Simulation summary

4H-SiC (P63mc), interstitial Cl by HSE06 → closest chlorine–carbon distance, charge state +1 1.67 angstrom, closest chlorine–carbon distance, charge state 0 1.68 angstrom, closest chlorine–carbon distance, charge state -1 1.69 angstrom